{"formula": "ZnTe", "sg": "F-43m", "case": "+0.75% shear strain between [110] and [001]", "xc": "GGA-PBEsol", "energy difference ΔE with respect to the unstrained lattice [meV/atom]": 0.154, "τ_shear [GPa]": 0.244}
{"formula": "AcCuOTe", "sg": "P4/nmm", "xc": "r²SCAN+D3(BJ)-ATM", "orientationally averaged electronic relative permittivity ε_r,∞": 7.437, "direction-averaged n(0)": 2.727}
{"formula": "YPd2Al3", "sg": "P6/mmm", "xc": "r²SCAN", "remark": "without LO-TO splitting", "highest optical phonon frequency at Γ [1/cm]": 457}
{"formula": "RhPt3", "sg": "I4/mmm", "xc": "optB88-vdW", "volume [Å^3/atom]": 15}